{"compound": "AuAlSe2", "space_group": "#122", "method": "mBEEF", "orientationally averaged effective hole mass (harmonic average) [m_0]": 0.283}